Computed values

Compound; Space group; Method; Result
tetragonal As2CuLa2O2Ti; P-4m2, no. 115; r²SCAN; "mean Bader basin volume V_Bader of La 20.0 Å3; mean Bader basin volume V_Bader of Ti 11.6 Å3; mean Bader basin volume V_Bader of Cu 15.4 Å3; mean Bader basin volume V_Bader of As 28.9 Å3; mean Bader basin volume V_Bader of O 13.4 Å3"
tetragonal Al2BRu2Sr; P4/mmm, no. 123; r²SCAN; "mean Bader basin volume V_Bader of Sr 18.1 Å3; mean Bader basin volume V_Bader of Ru 23.5 Å3; mean Bader basin volume V_Bader of Al 13.7 Å3; mean Bader basin volume V_Bader of B 9.7 Å3"
monoclinic Br4CoNaRb; P21/m, no. 11; r²SCAN+U+rVV10; "mean Bader basin volume V_Bader of Rb 28.9 Å3; mean Bader basin volume V_Bader of Na 10.4 Å3; mean Bader basin volume V_Bader of Co 13.5 Å3; mean Bader basin volume V_Bader of Br 40.9 Å3"
tetragonal Hf2IrTa; P4/mmm, no. 123; r²SCAN; "mean Bader basin volume V_Bader of Hf 14.2 Å3; mean Bader basin volume V_Bader of Ta 22.4 Å3; mean Bader basin volume V_Bader of Ir 23.3 Å3"
orthorhombic Pt2Rh; Immm, no. 71; r²SCAN; "mean Bader basin volume V_Bader of Rh 13.5 Å3; mean Bader basin volume V_Bader of Pt 15.6 Å3"
monoclinic BiBr6Cs2In; P21/c, no. 14; r²SCAN+rVV10; "mean Bader basin volume V_Bader of Cs 40.7 Å3; mean Bader basin volume V_Bader of Bi 22.2 Å3; mean Bader basin volume V_Bader of In 27.4 Å3; mean Bader basin volume V_Bader of Br 42.2 Å3"
orthorhombic InNdNi2; Pmma, no. 51; r²SCAN; "mean Bader basin volume V_Bader of Nd 20.4 Å3; mean Bader basin volume V_Bader of Ni 14.3 Å3; mean Bader basin volume V_Bader of In 25.5 Å3"
tetragonal Ru5Sc2Si2W; P4/mbm, no. 127; r²SCAN; "mean Bader basin volume V_Bader of Sc 10.3 Å3; mean Bader basin volume V_Bader of W 14.8 Å3; mean Bader basin volume V_Bader of Ru 18.9 Å3; mean Bader basin volume V_Bader of Si 10.3 Å3"
rhombohedral BaBr8Cs6; R-3, no. 148; r²SCAN+rVV10; "mean Bader basin volume V_Bader of Cs 38.8 Å3; mean Bader basin volume V_Bader of Ba 27.6 Å3; mean Bader basin volume V_Bader of Br 45.0 Å3"
monoclinic GaSc2Si; P21/m, no. 11; r²SCAN; "mean Bader basin volume V_Bader of Sc 12.2 Å3; mean Bader basin volume V_Bader of Ga 25.0 Å3; mean Bader basin volume V_Bader of Si 26.7 Å3"
orthorhombic BaCaO6Sn2; Pmn21, no. 31; r²SCAN; "mean Bader basin volume V_Bader of Ba 20.7 Å3; mean Bader basin volume V_Bader of Ca 12.4 Å3; mean Bader basin volume V_Bader of Sn 9.8 Å3; mean Bader basin volume V_Bader of O 13.5 Å3"
tetragonal CaCu4Si4Y; P4/mmm, no. 123; r²SCAN; "mean Bader basin volume V_Bader of Ca 12.7 Å3; mean Bader basin volume V_Bader of Y 14.9 Å3; mean Bader basin volume V_Bader of Cu 14.4 Å3; mean Bader basin volume V_Bader of Si 18.1 Å3"
antiperovskite Sc3InB; Pm-3m; r²SCAN; "mean Bader basin volume V_Bader of Sc 12.6 Å3; mean Bader basin volume V_Bader of In 42.6 Å3; mean Bader basin volume V_Bader of B 22.2 Å3"
Cu15Zn4In; P4/mmm; r²SCAN; "mean Bader basin volume V_Bader of Cu 12.2 Å3; mean Bader basin volume V_Bader of Zn 11.8 Å3; mean Bader basin volume V_Bader of In 15.7 Å3"
Mo8Mn; I4/mmm; r²SCAN; "mean Bader basin volume V_Bader of Mo 15.8 Å3; mean Bader basin volume V_Bader of Mn 12.4 Å3"
rhombohedral CdCl8Cs3Tl3; R-3m, no. 166; r²SCAN+rVV10; "mean Bader basin volume V_Bader of Cs 38.0 Å3; mean Bader basin volume V_Bader of Tl 33.1 Å3; mean Bader basin volume V_Bader of Cd 16.3 Å3; mean Bader basin volume V_Bader of Cl 33.6 Å3"
orthorhombic IrRhV; Cmcm, no. 63; r²SCAN; "mean Bader basin volume V_Bader of V 9.0 Å3; mean Bader basin volume V_Bader of Rh 14.4 Å3; mean Bader basin volume V_Bader of Ir 17.5 Å3"
LaAuInGa2; Imm2; r²SCAN; "mean Bader basin volume V_Bader of La 23.6 Å3; mean Bader basin volume V_Bader of Au 26.8 Å3; mean Bader basin volume V_Bader of In 21.5 Å3; mean Bader basin volume V_Bader of Ga 19.4 Å3"
rhombohedral La2SrZn9; R-3m, no. 166; r²SCAN; "mean Bader basin volume V_Bader of Sr 19.0 Å3; mean Bader basin volume V_Bader of La 23.4 Å3; mean Bader basin volume V_Bader of Zn 18.9 Å3"
YO2; P-1; r²SCAN; "mean Bader basin volume V_Bader of Y 12.6 Å3; mean Bader basin volume V_Bader of O 14.0 Å3"
MnFeSe2; P-4m2; r²SCAN+rVV10; "mean Bader basin volume V_Bader of Mn 13.0 Å3; mean Bader basin volume V_Bader of Fe 13.5 Å3; mean Bader basin volume V_Bader of Se 30.8 Å3"
triclinic C12H9CdN3O4; P-1, no. 2; r²SCAN+rVV10; "mean Bader basin volume V_Bader of Cd 15.6 Å3; mean Bader basin volume V_Bader of C 9.2 Å3; mean Bader basin volume V_Bader of O 15.9 Å3; mean Bader basin volume V_Bader of N 12.0 Å3; mean Bader basin volume V_Bader of H 6.1 Å3"
VCrAlC; R3m; r²SCAN; "mean Bader basin volume V_Bader of V 10.3 Å3; mean Bader basin volume V_Bader of Cr 11.3 Å3; mean Bader basin volume V_Bader of Al 15.1 Å3; mean Bader basin volume V_Bader of C 9.9 Å3"
Sr2Rh3As4; P4mm; r²SCAN; "mean Bader basin volume V_Bader of Sr 17.9 Å3; mean Bader basin volume V_Bader of Rh 18.9 Å3; mean Bader basin volume V_Bader of As 22.7 Å3"